Compound & Space group & Method & Surface energy [J/m²] \\
\hline
Ba$_{16}$Sn$_7$GeO$_{32}$(20-1) surface & C2/m, no. 12 & DFT (r2SCAN) & 0.52 \\